Calculated properties

formula  space group  system  method  remark  result
gaseous W(CO)(NO)  -  name: carbonyl(nitrosyl)tungsten  B2GP-PLYP-D3(BJ)//ωB97X-D3(BJ)  the quartet is spin-contaminated, so the true gap may differ much; spin-contaminated  electronic energy of the quartet relative to the doublet 0.58 eV
NH3-mediated Si–O bond hydrolysis in Si(OSiH3)F2–OSiH3 (SiO2 cluster model) in water  -  3 additional explicit water molecules, 1 M etchant, associative pathway, not the lowest path found  ωB97M-V/C-PCM//B3LYP-D4  this method missed its lab check  Δ‡G at 25 °C (greatest increase from the reactants or any preceding local minimum) 59.8 kJ mol⁻¹
gas-phase insertion reaction of SiH2 with YCl3 giving Y(SiH2Cl)Cl2  -  -  r2SCAN-D4//ωB97X-D3(BJ)  the same calculation in ωB97M-V missed its lab check on transition metals' reaction enthalpies; the bond is only partly broken in the product  ΔrH(298 K) -177.3 kJ mol⁻¹
wurtzite-structure Al0.67Sc0.33N with 16.7% of its cation sites occupied by B  -  (0001) thin film under +1% biaxial strain, one quasirandom Al24Sc16B8N48 supercell  r2SCAN  not checked against measurements  ε⊥(0) relative to c at fixed strain 11.13; static dielectric constant along c at fixed strain 17.12
symmetric (210)[001] tilt GB (Σ = 5) in L1_2-phase Al3Sc decorated with F interstitials  -  segregant areal density 0.89 nm^-2  RPBE  not checked against measurements  minimum E_seg with respect to an equivalent bulk Al3Sc site (negative if bound) -1.07 eV
gas-phase reaction MoO2Cl2 + NH3 → MoO2Cl(NH2) + HCl  -  -  ωB97M(2)//PBE0-D3(BJ)  not checked against measurements  ΔH_rxn at 298 K 46.7 kJ mol⁻¹
clean (110)-oriented RuAl surface  -  C atom (in C6H18N3Si; bonded to 3 H and N; one of 6 alike) of reacted SiH(NMe2)3 (split into C6H18N3Si (on Ru) and H (on Ru)), surface coverage 1.00 nm⁻²  r2SCAN on r2SCAN+rVV10 geometries  other products may be lower  C Bader charge (ground state) 0.39 e; range (max − min) of C 1s shifts over like atoms in the initial-state approximation 0.63 eV
gaseous NHiPr  -  name: isopropylaminyl radical  ωB97M-V//ωB97X-D3(BJ)  -  negative-ion energy change on relaxing from the neutral's geometry -0.10 eV
non-crystalline SiCN hydrogenated to 39 at.% H (cell formula Si36N22C28H54)  -  one H2 molecule, at the minimum-energy site of one simulation cell, centre 2.4 Å from the closest atom of the guest-free glass, closest contact H···H = 2.39 Å  r2SCAN on r2SCAN+rVV10 geometries  not checked against measurements; the glass is a bond-switching model  solution energy (relative to the free gas, negative if bound) -0.03 eV
monoclinic ZrO2(-111), hydroxylated (4.5 bridging OH per nm²)  -  reaction [C4H10O3P]H* + Ru(EtCp)2 → [C4H10O3P]Ru(EtCp)* + EtCpH (Ru(EtCp)2 = bis(ethylcyclopentadienyl)ruthenium) at a full inhibitor layer of butylphosphonic acid (bound by BuPO3H2 + OH* → PC4H10O3* + H2O; 4.5 per nm²), less one molecule per cell,, supercell area 1.33 nm², p_gas = 10 Pa  transition-state theory on r2SCAN+rVV10  not checked against measurements; the reference layer relaxed to a lower form; with estimated vibrations  EA (Arrhenius) for volatile product desorption at 250 °C 1.15 eV; log10 of the product desorption prefactor in s⁻¹ (250 °C) 16.3; base-10 logarithm of the product desorption rate constant in s⁻¹ at 250 °C 5.2
isolated slab with 16 metal-atom layers built from bulk P42/nmc Hf0.5Zr0.5O2 in the (100) orientation  -  indices based on a 3.6 × 3.6 × 5.2 Å unit cell, layered Hf/Zr ordering, bare surfaces  r2SCAN+rVV10  not checked against measurements  surface energy (mean of both faces) 1.68 J/m²; energy with respect to the bulk monoclinic (P21/c) phase 338.0 meV per cation; energy of the uncleaved crystal above the bulk monoclinic phase (space group P21/c) 94.5 meV per cation; absolute vacuum-level difference between the two surfaces 0.00 eV
a-Al2O3 on a-SiO2  -  O atom (bonded to 1 Si at 1.69 Å and 2 Al at 1.76 to 1.91 Å; 2.5 Å from the defect's centre; 1.0 Å into the amorphous Al2O3 from the interface) at an O vacancy with added H (charge +1; 0.3 Å into the amorphous Al2O3 from the interface) in a stack  PBEsol ΔSCF on HSE06 geometries  atoms' shifts narrowly missed their lab check; one small model of the interface; includes a wider rearrangement of the stack  O 1s chemical shift from the average binding energy in the bulk-like region of the amorphous Al2O3 in the absence of the defect 1.53 eV; initial-state contribution to the O 1s core-level shift relative to the mean line position inside defect-free amorphous Al2O3 1.33 eV; total minus initial-state O 1s BE shift, both measured from the mean line inside the amorphous Al2O3 with the defect absent 0.20 eV
LN (LiNbO3)  R3c  decohesion between adjacent (01-12) planes, crystallizing in a LiNbO3-type lattice  r2SCAN  this method missed its lab check; may depend on the slab's thickness; leaves out plastic flow and lattice trapping  ideally brittle (Griffith) mode I toughness, minimised over crack front orientation 0.56 MPa m^0.5; Griffith K_Ic for the toughest crack-front direction 0.57 MPa m^0.5
3C-SiC  F-43m  Cd on Si's site, charge -2, no free-carrier scattering, 1e20 defects/cm³  PBEsol (partly with r2SCAN force constants) + T-matrix and Boltzmann transport  the same calculation in r2SCAN missed its lab check on dopants that give free carriers; the defect's scattering is probably a little low; may not be converged in the phonon mesh; from a small supercell, whose images affect the defect strongly  κL at 200 K 248 W/m·K; κL at 400 K 152 W/m·K; κL at 600 K 110 W/m·K
gaseous RhCp(C2Me2)(CO)⁻  -  doublet, rearranged, anion of: (2-butyne)(carbonyl)(cyclopentadienyl)rhodium  ωB97X-D3(BJ)  -  zero-point energy 4.779 eV
O2 adsorbed on Cl-precovered Rh(111) with 6.0 Cl atoms per nm²  -  supercell area of 1.01 nm²  RPBE//rev-vdW-DF2  the same calculation in rev-vdW-DF2 missed its lab check on clean surfaces  adsorption energy E_ads (negative = bound) -0.48 eV
hydrogen-terminated silicon (100) 2×1 surface with one hydrogen atom on every dimer atom  -  ordered monolayer of the alkene C13H27N (Si-H* + R-CH=CH2 → Si-CH2CH2R*, R = 11-aminoundecyl), molecules packed at 3.38 per nm², 2 to a cell  optB88-vdW on rev-vdW-DF2 geometries  this kind of calculation missed its lab check; such changes were mostly too negative  ΔΦ (vacuum level shift, no band bending) -1.38 eV
V_Si near the interface of a pseudomorphic Si0.5Ge0.5 epilayer on Si(001)  -  d = 0.7 Å into Si from interface 1, site coordinated by 1 Ge and 3 Si atoms  HSE06  one site in one model; a nearby site is lower; a lower state of another sort isn't counted; this method missed its lab check  effective correlation energy U (negative for negative-U behavior), charge state +1 0.10 eV
atomic O adsorbed on hydroxylated hexagonal La2O3(0001), with 10.0 OH per nm²  -  coverage of 0.83 nm⁻²  RPBE-D3//r2SCAN+rVV10  not checked against measurements; one of several forms of this termination; the surface is metastable, as it has a lower form; a bond of the surface opens  adsorption energy (negative if bound) -1.45 eV; adsorption energy with respect to 1/2 O2(g) 1.44 eV
amorphous-phase InGaZnO4  -  O atom (neighbours Ga at 1.87 Å (which has 4 O), Ga at 1.92 Å (3 O), In at 2.32 Å (6 O); 2.63 Å from the defect) at interstitial H (charge -1; as H on metal; nearest metals Ga at 1.6 Å, Zn at 2.0 Å, Ga at 2.8 Å, In at 3.0 Å and Ga at 3.3 Å)  HSE06 on r2SCAN geometries  such values missed their lab check; a learned potential made the glass; usually not the lowest form at this charge; includes a lasting rearrangement of the glass  oxygen-17 quadrupolar coupling C_Q 5.33 MHz; ηQ 0.44
polar orthorhombic (Pca21) HfO2 with C on 3.12% of the cation sites  -  stress-free, one quasi-random Hf31CO64 cell, uniform polarization reversal through the tetragonal structure  r2SCAN+rVV10  not checked against measurements; the tetragonal structure is distorted  ferroelectric switching barrier 105.4 meV per formula unit; energy of the polarization-reversed state with respect to the starting state, for a fixed dopant arrangement 0.0 meV per formula unit; Ps along c (ΔP/2) 51.8 μC cm⁻²
amorphous In-Ga oxide (In:Ga = 1:1)  -  O atom (bonded to 3 In and 1 Ga; 2.70 Å from the defect) at interstitial H (charge +1; as a hydroxyl; nearest metals Ga at 2.4 Å, In at 2.6 Å, Ga at 2.9 Å, In at 3.0 Å and In at 3.2 Å)  HSE06 on r2SCAN geometries  such values missed their lab check; a learned potential made the glass  oxygen-17 quadrupolar coupling C_Q -3.22 MHz
polar o-Hf0.5Zr0.5O2 co-doped on the cation sublattice with Y (12.5%) and Ta (12.5%)  -  stress-free cell, one SQS of composition Hf12Zr12Y4Ta4O64, uniform +P to -P reversal, polar ↔ spacer layers  PBEsol  the same calculation in r2SCAN+rVV10 missed its lab check; another path to the same state is lower; real films switch at far lower fields  intrinsic coercive field for forward switching, from the steepest slope of the energy path 12.4 MV/cm; intrinsic coercive field from the maximum slope of the switching path, backward 13.3 MV/cm
180-degree domain wall lying in (010) in ferroelectric Pca21 Hf0.889La0.056Ta0.056O2  -  tetragonal distortion pattern preserved across the wall, polar layers aligned, single random configuration of 216 sites  HSE06 on r2SCAN+rVV10 geometries  not checked against measurements; a layer may have turned towards the monoclinic phase  domain wall energy density 256 mJ/m²
gas-phase abstraction Ru(Me-amd)2(CO)2 + H → Ru(CH3NC(CH2)NCH3)(Me-amd)(CO)2 + H2  -  Me-amd: N,N'-dimethylacetamidinate  transition-state theory with Eckart tunneling on ωB97M-V//ωB97X-D3(BJ)  not checked against measurements  log10 per-collision reaction probability (HPL, 100 °C) -6.9; log10 per-collision reaction probability (HPL, 200 °C) -6.1; log10 per-collision reaction probability (HPL, 300 °C) -5.5; log10 per-collision reaction probability (HPL, 400 °C) -5.1
non-crystalline TiO2 with 4.1 surface OH groups per square nanometer  -  reaction [C5H7O2]* + HfCl4 → Cl* + [C5H7O2]HfCl3* at a full inhibitor layer of acetylacetone (enol) (bound by Hacac + OH* → C5H7O2* + H2O; 2.0 per nm²), less one molecule per cell,, surface cell area 1.46 nm²  optB88-vdW//r2SCAN+rVV10  not checked against measurements; from a constrained structure, not a true saddle; one patch of a glass that a learned potential made  TS energy relative to separated reactants -1.09 eV; activation energy from the adsorbed state 0.56 eV
Al(C2H5)2(acac) adsorbed on Al-terminated θ-CuAl2(001)  -  acac: acetylacetonate  detailed balance with unit sticking on r2SCAN+rVV10//rev-vdW-DF2  the same calculation in rev-vdW-DF2 missed its lab check on binding energies  log10 of the thermal desorption rate constant k_des in s⁻¹ at 200 °C -1.0; log10 of the thermal desorption rate constant k_des in s⁻¹ at 300 °C 2.7; log10 of the thermal desorption rate constant k_des in s⁻¹ at 400 °C 5.3
HfF4(100)  -  ligand transfer F* + SiCl4 → Cl* + SiFCl3, which hands Cl to a top Hf atom (originally bonded to 6 F), 1.52 nm² cell  transition-state theory on ωB97M-V//r2SCAN+rVV10  r2SCAN+rVV10 missed its lab check on barriers  common logarithm of the reaction frequency per free site in s⁻¹ at 150 °C, gas supplied at 1 Torr -3.4; common logarithm of the reaction frequency per free site in s⁻¹ at 250 °C, gas supplied at 1 Torr -2.6; common logarithm of the reaction frequency per free site in s⁻¹ at 350 °C, gas supplied at 1 Torr -2.1; log10 of the first-order rate constant in s⁻¹ for reaction of the adsorbed reactant at 150 °C 1.6; log10 of the first-order rate constant in s⁻¹ for reaction of the adsorbed reactant at 250 °C 3.5; log10 of the first-order rate constant in s⁻¹ for reaction of the adsorbed reactant at 350 °C 4.8
a-InGaZnO (In:Ga:Zn = 1:1:4)  -  Zn atom (bonded to 4 O at 2.00 to 2.07 Å), defect-free, melt-quenched sample 1  LAK on r2SCAN geometries  such values missed their lab check; a learned potential made the glass  C_Q(⁶⁷Zn) 16.6 MHz
a-InGaZnO (In:Ga:Zn = 3:1:2)  -  In atom (bonded to 6 O; to 5 O without the defect; 2.71 Å from the defect) at interstitial H (charge +1; as a hydroxyl; nearest metals In at 2.6 Å, In at 2.6 Å, In at 2.7 Å, In at 3.1 Å and In at 3.3 Å)  r2SCAN  not checked against measurements; a learned potential made the glass; without the cell's charged background, about 0.2 eV higher per unit of positive charge; with the core hole its sign may differ  In 1s XPS binding energy shift (initial-state approximation) referenced to the mean of all In sites in the defect-free film 0.64 eV; change in the atom's initial-state In 1s binding energy on introducing the defect 0.18 eV
adsorbed aluminum cluster of 4 atoms on single-layer WSe2  -  minimum-energy configuration found, non-reacted with the surface  HSE06+D3(BJ)//r2SCAN+rVV10  the same calculation in r2SCAN+rVV10 missed its lab check; the program warned about an electronic state  energy gain per atom on clustering of isolated adatoms (positive if clustering is favourable) 0.93 eV
Ni substituting for Si at the Σ3 (111)[1-10] symmetric tilt grain boundary in fluorite NiSi2  -  one antisite atom per 0.88 nm²  r2SCAN  not checked against measurements  min E_seg vs. substitutional solute in bulk NiSi2 (E_seg < 0: segregation favored) 1.56 eV